Calculated properties

MN12-SX predicts that C₆H₆N₂OTe₂ (P2₁, monoclinic) has a theoretical band gap of 1.04 eV.
LDA predicts that Al₆Si₅ (R3̄c, rhombohedral) (-1% [0001] uniaxial strain) has a hole mass (harmonic mean over directions) of 0.350 m_e, an energy relative to the unstrained cell of 0.892 meV/atom and a uniaxial stress, positive in tension of -1.518 GPa.